Calculated properties

orthorhombic Sr3GeTe [Pnma, No. 62] by r2SCAN+rVV10 -> magnetization M 0.00 μB/atom
triclinic rhodium vanadium sulfide RhV4S8 [P-1, No. 2] by r2SCAN -> bulk modulus 74 GPa